Simulation summary

r²SCAN predicts that TiWReAu (P4/nmm, tetragonal) has a volume of 16 Å³ per atom.
r²SCAN gives ZnTaAsO6 (P2/m, monoclinic) a net magnetic moment of 0.0 μB per atom.
r²SCAN+rVV10 predicts that Ag4Hg3Sn2Se9 (P1, triclinic) has an energy of the cheapest swap of two unlike atoms of 0.09 eV.
r²SCAN predicts that Lu2Zn6Th2O6S7 (Amm2) has a formation energy of -2.3 eV per atom.